We ran DFT (LDA) on antipolar orthorhombic (Pbca) Hf0.5Zr0.5O2 with W on 12.5% of the cation sites and charge-compensating vacancies on 6.25% of the cation sites (stress-free, one quasi-random Zr14Hf12W4O64 cell) (remark: not checked against measurements) and found that its shortest edge of the pseudocubic cell is 4.941 Å, its middle edge of the pseudocubic cell is 4.994 Å and its longest edge of the pseudocubic cell is 5.186 Å.
We ran rev-vdW-DF2 on SO2 adsorbed on bare Mo(110) (coverage 0.89 per nm², intact) (remark: the same calculation in r2SCAN+rVV10 missed its lab check; at best metastable, as a reacted form is lower in r2SCAN+rVV10) and found that its adsorption energy (negative if bound) is -3.29 eV.
We ran HSE06 on r²SCAN geometries on an In atom (neighbours O at 2.00, 2.06, 2.11 and 2.23 Å; nearest metal In at 3.28 Å; 2.29 Å from the defect) at an O vacancy (charge +2; the missing O was bonded to 4 In; nearest metals In at 2.1 Å, In at 2.3 Å, In at 2.7 Å, In at 2.9 Å and In at 3.2 Å) in amorphous In-Ga-Zn-O (In:Ga:Zn = 10:1:1) (remark: such values missed their lab check, which had only other elements; a learned potential made the glass) and found that its quadrupole coupling C_Q of ¹¹⁵In is -429 MHz and its field-gradient asymmetry η is 0.40.
When a slab model of the orthorhombic Pca21 HfO2 (001) surface (free-standing, 6 cation layers) (polar axis c, with 1 × (O replaced by 2 Cl) on each face per 26 Å² cell, faces named by its polarization as cut) is calculated with PBEsol on r²SCAN+rVV10 geometries (remark: not checked against measurements; the film left that phase as it relaxed, and what it became depends on the search; rough, as the bare film leaves this phase), the energy change from the bare film (per O replaced by 2 Cl, taking up HCl and giving off H2O, negative if favorable) is -0.684 eV.
We ran rev-vdW-DF2 on solid Sn(C6H12NS2)2(C4H9)2 (C6H12NS2 has SMILES CCCCN(C)C(=S)[S-], C4H9 has SMILES [CH2-]CCC) (molecular crystal, space group C2/c, 2 formula units per primitive cell) (remark: this method missed its lab check on differences between like compounds; this functional's sublimation energies depend on the pseudopotentials) and found that its static sublimation energy (no vibrations) is 195.5 kJ/mol, its sublimation enthalpy at 298 K is 192.5 kJ/mol, its energy to separate the crystal into unrelaxed molecules is 208.4 kJ/mol and its energy change of a free molecule on relaxing from its shape in the crystal is -12.9 kJ/mol.
We ran PBE0-D3(BJ)//ωB97X-D3(BJ) on gaseous W(OH)2Cl2 (remark: strong spin-orbit coupling is left out) and found that its energy of the singlet relative to the triplet is 34.7 kJ/mol.
When dissolved Na in Al3Sc in Pm-3m (rich limits set by the pure elements or spontaneous vacancies, ignoring other compounds) is calculated with DFT (r2SCAN) (remark: this method missed its lab check), the equilibrium activation energy of diffusion by Al vacancies, from its most stable site (Al-rich) is 3.69 eV and the equilibrium activation energy of diffusion by Al vacancies, from its most stable site (Sc-rich) is 1.93 eV.
We ran r²SCAN molecular dynamics on a recoiling Si atom in SiGe in F-43m (bonded to 4 Ge, 144-atom cell at 0 K, kicked along [1 1 0.17], 28° from pointing at a bonded neighbour, on a line that passes 0.5 Å from the Si atom 3.9 Å ahead, one trajectory after a recoil of 22.6 eV) and found that its potential energy over the perfect crystal's (at 3.64 fs) is 1.56 eV, its potential energy over the perfect crystal's (at 5.53 fs) is 3.83 eV, its potential energy over the perfect crystal's (at 7.56 fs) is 7.13 eV, its potential energy over the perfect crystal's (at 11.11 fs) is 10.46 eV, its potential energy over the perfect crystal's (at 16.4 fs) is 5.74 eV and its potential energy over the perfect crystal's (at 25.16 fs) is 6.29 eV.
When MoSi2 (C11b) (211) twin boundary with B on Si sites (one solute atom per 0.85 nm²) is calculated with RPBE (remark: not checked against measurements), the segregation energy from a substitutional site in bulk MoSi2 (negative if bound) (most stable site) is -1.01 eV.
We ran r²SCAN+rVV10 on the reaction NH3(g) → NH2* + H* (dissociative adsorption; NH2 goes to the Ga atom and H to the N atom) at two bonded surface atoms (bare Ga and bare N) on clean GaN(10-10), with one Al atom in the nearest like top site that isn't bonded to the site (1.32 nm² cell) (remark: the adsorbed state is at another site) and found that its zero-point correction to the activation barrier (from the adsorbed state) is -0.15 eV and its zero-point correction to the adsorption energy before reaction is 0.12 eV.
We ran HSE06//r²SCAN+rVV10 on AlN(0001), with NH2 on three in four of the top Al atoms and NH3 on the rest, after replacing 9.0 NH2 per nm² by F (1.00 nm² cell) (remark: the polar slab has an unscreened field) and found that its highest occupied level of the slab's upper half (relative to vacuum) is -8.35 eV.
We ran DD-PBE0 on HSE06 geometries on V_Ga-V_As in gallium monoarsenide (GaAs) (charge -1, spin 1/2, about Cs symmetry, nucleus: As with 4 Ga at 2.44 to 2.49 Å, 2.47 Å from the atom with the most spin, mean of 2 alike) (remark: this charge is never the stable one; the sign means little, as η is near 1) and found that its quadrupole coupling eQVzz/h of ⁷⁵As is 33.6 MHz.